The (0 0 1) facet of Ba2CaTi3O9 [P4/mmm, No. 123] was studied in band alignment (HSE06, as a correction to r2SCAN+rVV10) (remark: from the mean of two faces 3.3 eV apart; about 1.8 eV less on a face of like energy; the crystal distorts in a learned potential), where its margin for making hydrogen at pH 7 by HSE06 equals 2.10 eV.